Simulation summary

formula	space group	case	theory	remark	result
cuprous oxide	Pn-3m	Cl(O)-Na(Cu) associate, minimum-energy configuration at every charge state	DD-r2SCAN	not checked against measurements	lowest principal value of the elastic dipole (positive if it expands the crystal) (charge +1, Fermi level at the valence band top) 19.7 eV; middle principal value of the elastic dipole (positive if it expands the crystal) (charge +1, Fermi level at the valence band top) 19.9 eV; highest principal value of the elastic dipole (positive if it expands the crystal) (charge +1, Fermi level at the valence band top) 21.4 eV
4H-silicon carbide	-	B(C)-Mg(Si) associate, minimum-energy configuration at every charge state	DD-r2SCAN	not checked against measurements	lowest principal value of the elastic dipole (positive if it expands the crystal) (charge -1, Fermi level at the valence band top) 6.0 eV; middle principal value of the elastic dipole (positive if it expands the crystal) (charge -1, Fermi level at the valence band top) 19.8 eV; highest principal value of the elastic dipole (positive if it expands the crystal) (charge -1, Fermi level at the valence band top) 24.8 eV
ordered Hf0.5Zr0.5O2	Pc	La(Zr)-V(O) associate, chemically ordered alloy, most stable configuration at every charge state	DD-r2SCAN	the supercell may bias an open shell's anisotropy; not checked against measurements	lowest principal value of the elastic dipole (positive if it expands the crystal) (charge 0) 9.3 eV; middle principal value of the elastic dipole (positive if it expands the crystal) (charge 0) 12.1 eV; highest principal value of the elastic dipole (positive if it expands the crystal) (charge 0) 13.5 eV
alpha-alumina	-	Zn(Al)-Zn(Al) associate, minimum-energy configuration at every charge state	HSEsol	the supercell may bias an open shell's anisotropy; not checked against measurements	lowest principal value of the elastic dipole (positive if it expands the crystal) (charge 0) 10.3 eV; middle principal value of the elastic dipole (positive if it expands the crystal) (charge 0) 15.8 eV; highest principal value of the elastic dipole (positive if it expands the crystal) (charge 0) 18.0 eV
rock-salt magnesium oxide	-	Ti(Mg)-H(i) associate, minimum-energy configuration at every charge state	hybrid DFT (HSE06)	not checked against measurements	lowest principal value of the elastic dipole (positive if it expands the crystal) (charge +1, Fermi level at the valence band top) 2.6 eV; middle principal value of the elastic dipole (positive if it expands the crystal) (charge +1, Fermi level at the valence band top) 7.1 eV; highest principal value of the elastic dipole (positive if it expands the crystal) (charge +1, Fermi level at the valence band top) 7.1 eV
wurtzite GaN	P63mc	Ca on Ga's site next to interstitial Be, in its lowest form at each charge	hybrid DFT (HSE06)	not checked against measurements	lowest principal value of the elastic dipole (positive if it expands the crystal) (charge +1, Fermi level at the valence band top) 18.7 eV; middle principal value of the elastic dipole (positive if it expands the crystal) (charge +1, Fermi level at the valence band top) 19.1 eV; highest principal value of the elastic dipole (positive if it expands the crystal) (charge +1, Fermi level at the valence band top) 24.6 eV
wurtzite AlN	P63mc	Sc on Al's site next to Sc on Al's site, in its lowest form at each charge	DD-r2SCAN	not checked against measurements	lowest principal value of the elastic dipole (positive if it expands the crystal) (charge -1, Fermi level at the valence band top) 14.5 eV; middle principal value of the elastic dipole (positive if it expands the crystal) (charge -1, Fermi level at the valence band top) 26.5 eV; highest principal value of the elastic dipole (positive if it expands the crystal) (charge -1, Fermi level at the valence band top) 29.4 eV
β-Ga2O3	C2/m	C on O's site next to Ca on Ga's site, in its lowest form at each charge	hybrid DFT (HSE06)	the supercell may bias an open shell's anisotropy; not checked against measurements	lowest principal value of the elastic dipole (positive if it expands the crystal) (charge 0) 9.0 eV; middle principal value of the elastic dipole (positive if it expands the crystal) (charge 0) 20.1 eV; highest principal value of the elastic dipole (positive if it expands the crystal) (charge 0) 20.9 eV